Computed values

crystal & space group & case & method & remark & result \\
\hline
TiSnTaS$_6$ (titanium tin tantalum sulfide) & P3m1, #156 & - & HSE06+D3(BJ) & - & density of electronic states g(E) within roughly 0.2 eV on either side of the Fermi level 0.228 states/eV per atom \\
CoCuP (cobalt copper phosphide) & F$\bar{4}$3m, #216 & keeping the CoCuAs lattice & optPBE-vdW & - & density of electronic states g(E) within roughly 0.2 eV on either side of the Fermi level 0.922 states/eV per atom; ⟨v$_F$⟩ 3.970 10⁵ m/s; DOS spin polarization near E$_F$ -11.26 %; largest atomic spin magnetic moment 0.604 μ_B \\
AgF2 & Immm & - & HSE06+D3(BJ) & doubtful: the run may have ended in a false, metastable or unconverged electronic or spin state & density of electronic states g(E) within roughly 0.2 eV on either side of the Fermi level 0.152 states/eV per atom; ⟨v$_F$⟩ 8.487 10⁵ m/s \\
BaTiP$_2$ (barium titanium phosphide) & P4/nmm, #129 & - & r²SCAN & - & density of electronic states g(E) within roughly 0.2 eV on either side of the Fermi level 0.087 states/eV per atom \\